Computed values

AlTa7N8 in Fm-3m was studied in r²SCAN, where its calculated density equals 14.07 g/cm3, its formation energy ΔE_cp relative to the most competing phases equals 373 meV atom⁻¹, its energy of cohesion equals 7.12 eV/atom and its electronic density of states at the Fermi level N(E_F) equals 0.42 per eV per atom.

Within r²SCAN, TiGeO4 in P-421m is found to have a calculated density of 5.17 g/cm3, a formation energy ΔE_cp relative to the most competing phases of 49 meV atom⁻¹ and an energy of cohesion of 5.84 eV/atom.